Computed values

| compound | system | functional | remark | segregation energy from a substitutional site in bulk Mo (negative if bound) (most stable site) [eV] |
|---|---|---|---|---|
| Pd at the (530)[001] Σ17 symmetric tilt GB in bcc Mo | one solute atom per 0.87 nm² | DFT-r2SCAN | this method missed its lab check | -1.24 |